Computed values

* intermetallic Zr₆Cr₃IrPt₂ (#65): r²SCAN mean distance from Ir to its 14 nearest neighbours 3.038 Å